* tetragonal PdNiZn5 (No. 123), platinum incorporated on the nickel sublattice (PtNi), 1 of 4 replaced: DFT (LDA) (remark: doubtful: it includes the strain energy of another functional's geometry) energy of substitution -0.61 eV
* tetragonal Y2Rh5P2 (No. 123), selenium incorporated on the phosphorus sublattice (SeP), 1 of 8 replaced: hybrid DFT (HSE06) energy of substitution 1.26 eV